* InFeSeTe (#156): DFT-r2SCAN average DOS within approximately ±0.2 eV of the Fermi level 0.429 states/eV per atom, spin polarisation near the Fermi level -50.59 %, largest local spin magnetic moment μ_spin 2.854 μ_B
* V2CO (#166), -4.5% biaxial (0001) strain at constant perpendicular cell length: LAK average DOS within approximately ±0.2 eV of the Fermi level 0.474 states/eV per atom, mean Fermi velocity ⟨v_F⟩ 4.415 10⁵ m/s
* CoFe (#187), -0.5% (0001) biaxial strain: WC average DOS within approximately ±0.2 eV of the Fermi level 1.607 states/eV per atom, mean Fermi velocity ⟨v_F⟩ 2.250 10⁵ m/s, spin polarisation near the Fermi level -46.66 %, largest local spin magnetic moment μ_spin 2.259 μ_B; vs experiment: unstrained CoFe (Pm-3m): ordered moment = 2.8 μB (for Fe, ordered alloy, approximate, neutron diffraction and magnetization)
* fluorite-type Al2Cu, +3% biaxial (001) strain at constant perpendicular cell length: SCAN average DOS within approximately ±0.2 eV of the Fermi level 0.280 states/eV per atom, mean Fermi velocity ⟨v_F⟩ 11.62 10⁵ m/s